Computed values

According to DFT (PBEsol), Er3Sc (Pm-3m) has a mean linear thermal expansion coefficient at 300 K (full QHA, PBEsol) of 11.5 ×10⁻⁶ K⁻¹ and a PBEsol percentage of the other modes' thermal expansion cancelled at 300 K by phonons that stiffen on expansion of 0.0 %.